## Cs3HSe2O8 (space group C2/m)
DFT-r2SCAN results
remark: has imaginary modes; without LO-TO splitting
highest zone-center phonon: 1554 cm-1

## Rb2PO3F (space group Pnma)
DFT-r2SCAN results
remark: without LO-TO splitting
highest zone-center phonon: 1202 cm-1

## CaIr2P2 (space group P3221)
DFT-r2SCAN results
remark: without LO-TO splitting
highest zone-center phonon: 529 cm-1

## Sr3LaCr2Mo2O12 (space group Pm)
r2SCAN+U results
remark: has imaginary modes; without LO-TO splitting
highest zone-center phonon: 804 cm-1

## GeV4Se4S4 (space group No. 216)
DFT-r2SCAN results
remark: without LO-TO splitting
highest zone-center phonon: 425 cm-1

## HfSnMoO6 (space group No. 102)
DFT-r2SCAN results
remark: has imaginary modes; without LO-TO splitting
highest zone-center phonon: 770 cm-1

## CoAl3O6 (space group No. 146)
r2SCAN+U results
remark: without LO-TO splitting
highest zone-center phonon: 750 cm-1

## Sr5V3O12F (space group P63/m)
DFT-r2SCAN results
remark: without LO-TO splitting
highest zone-center phonon: 907 cm-1

## Sr3Mg2Cu2As4 (space group No. 164)
DFT-r2SCAN results
remark: without LO-TO splitting
highest zone-center phonon: 290 cm-1

## Cu2CdSiTe2S2 (space group No. 42)
DFT-r2SCAN results
remark: without LO-TO splitting
highest zone-center phonon: 437 cm-1

## LiBeN2H5F4 (space group No. 33)
DFT-r2SCAN results
remark: without LO-TO splitting
highest zone-center phonon: 3511 cm-1

## Ba3Lu2O7 (space group I4/mmm)
DFT-r2SCAN results
remark: has imaginary modes; without LO-TO splitting
highest zone-center phonon: 529 cm-1